{"formula": "AcPd2Bi", "sg": "Fm-3m", "xc": "r²SCAN", "width of the central 80% of the occupied Pd d states [eV]": 2.24}